Simulation summary

According to binary-encounter-Bethe (BEB) theory on G0W0 levels//ωB97X-D3(BJ), gaseous Hf(OiPr)3 (name: triisopropoxohafnium) (remark: not checked against measurements) has a peak total electron-impact ionization cross section of 37.2 Å² and an electron energy at the peak of the ionization cross section of 75 eV.

According to binary-encounter-Bethe (BEB) theory on Hartree-Fock orbitals with an ωB97M-V threshold, gaseous GaMe2Br (name: bromodimethylgallium) (remark: this method missed its lab check) has a peak total electron-impact ionization cross section of 12.8 Å².